| Formula | Case | Method | Remark | Harmonic-oscillator adsorption free energy at 10 Pa, 200 °C [eV] | Harmonic-oscillator adsorption free energy at 10 Pa, 300 °C [eV] | Harmonic-oscillator adsorption free energy at 10 Pa, 400 °C [eV] |
|---|---|---|---|---|---|---|
| chd adsorbed on Al-terminated RuAl(100) | chd: 1,3-cyclohexadiene | r2SCAN+rVV10//rev-vdW-DF2 | the same calculation in rev-vdW-DF2 missed its lab check on binding energies | -0.31 | -0.03 | 0.26 |